Simulation summary

Calculations on BeZn3Te4 (Cc) with MACE-MPA-0 (machine-learned potential) yield a relative energy vs. the Cm ordering with 42% heteroatomic pairs of -0.123 meV/atom. With DFT (PBE), we obtain for PZT 50/50 (Pb2ZrTiO6) (P4/mmm) a polycrystalline shear wave velocity of 3.236 km s⁻¹ and a θD^el of 450.3 K.